DFT results

alpha-ZrI₂ (space group P2₁/m) by r²SCAN+rVV10 => r2SCAN BTE phonon thermal conductivity κ_ph in the direction of poorest heat conduction at 300 K 0.68 W/m-K, Wigner coherence term as a fraction of the total lattice thermal conductivity at 300 K (r2SCAN, Boltzmann transport) 1 %, mean relative phonon linewidth at 300 K (dispersion-corrected r2SCAN) 1.1 %, ratio of the largest to the smallest principal lattice thermal conductivity at 300 K in r2SCAN with van der Waals interactions 11.5, r2SCAN BTE mean free path Λ_50 at 50% thermal conductivity accumulation at 300 K 46.9 nm, Tr(κ_L)/3 of the isotopically pure material at 300 K (BTE, r2SCAN functional) 4.65 W/m-K